DFT results

TiNb3Co7Cu (space group R3m) by vdW-DF3-opt1 => density of states within about 0.4 eV of the Fermi energy 1.389 states/eV per atom